Al₄Co₂₅ (#217) / DFT (r2SCAN) / site magnetic moment (max.) 1.86 μB / magnetisation μ0M 1.55 T / absolute value of the spin polarization at EF 65 % / energy of the lowest non-ferromagnetic order relative to the ferromagnetic state 17 meV per magnetic atom
InScSr₂O₄F₂ (#14), (113̄) facet / DFT (r2SCAN) / surface energy per unit area 0.85 J/m2
InReO4 (I41/a) / DFT (r2SCAN) / net spin moment 0.00 Bohr magnetons per atom
BaLiH₃ (#221) / DFT (r2SCAN) / ΔHf -0.63 eV/atom
Hf₂Tb₂O₇ (#40) / hybrid DFT (HSE06) (remark: 4f moments left out) / net spin moment 0.00 Bohr magnetons per atom
PbB₄O₇ (#31) / DD-RSH-CAM with spin-orbit coupling / calculated DD-RSH-CAM Eg(min. direct) − Eg(fundamental) 0.64 eV
VZnMgBiO₆ (#11) / DD-r²SCANH with spin-orbit coupling / calculated electronic band gap 4.95 eV
CuNa₂Rb₃Sb₂ (#166) / hybrid DFT (HSE06) / calculated electronic band gap 1.46 eV
TiBeN₂ (#186) / DFT (r2SCAN) / atomic volume 8.9 Å3/atom
Au₂Ti (#139), (112) facet / DFT (r2SCAN) / surface energy per unit area 1.59 J/m2
Sr21Zn41Si3P40 (P3) / LAK / calculated E_gap with SO coupling 0.55 eV
IrCuO₂ (#194), (202̄3) facet / r²SCAN+U (remark: may be polar) / surface energy per unit area 1.24 J/m2
Ti₃CsO₆ (#12) / DFT (PBEsol) / Wulff-shape surface energy Σγ_hkl A_hkl/ΣA_hkl 0.48 J/m2 / Wulff area fraction of the main facet family 41 % / equilibrium crystal shape (ECS) flatness 2.21 / Wulff shape elongation 1.31 / sphericity (Wulff construction) 0.79 / ΔEf (5 nm particle) -2.877 eV/atom
Si₉Se₂ (#115) / r²SCAN+rVV10 / rigidity modulus 32 GPa / E-modulus 79 GPa
Tl₂GeO₃ (#176) / DFT (r2SCAN) / ΔHf -1.28 eV/atom
MgCuAgSiS₄ (#82) / hybrid DFT (HSE06) / net spin moment 0.00 Bohr magnetons per atom